r²SCAN on HSE06 geometries gives Ga on Zn's site next to a vacancy of Zn in wurtzite ZnO [P63mc] (charge +1, spin 1, about Cs symmetry, nucleus: Zn with 4 O at 1.94 to 2.00 Å, 2.0 Å from the atom with the most spin, mean of 2 alike, the lower in isotropic coupling's size of 2 such) (remark: the isotropic part lacks core polarization) an isotropic part of the zinc-67 hyperfine coupling of -9.99 MHz and a ⁶⁷Zn anisotropic hyperfine constant b (A∥ = a + 2b) of -1.04 MHz.
PBEsol on HSE06 geometries gives P_O in IGZO [P2/m] (Ga and Zn ordered in rows, charge 0, spin 1/2, on the O site with 2 Ga and 2 Zn at a mean 2.03 Å, about Cs symmetry, nucleus: Zn with 4 O at 1.92 to 2.04 Å and 1 P at 2.42 Å, 2.42 Å from the atom with the most spin) (remark: this charge is never the stable one; the isotropic part lacks core polarization) an isotropic part of the zinc-67 hyperfine coupling of 31.9 MHz and a ⁶⁷Zn anisotropic hyperfine constant b (A∥ = a + 2b) of 7.93 MHz.